* Ag2CaSe2 (P-3m1): PET-MAD-S 1.6 (machine-learned potential) (remark: without LO-TO splitting) maximum zone-center phonon frequency (no LO-TO splitting) 190 cm^-1